{"formula": "cubic V3Te", "sg": "Pm-3n", "xc": "r²SCAN", "modulus of rigidity [GPa]": 107, "elastic modulus [GPa]": 270}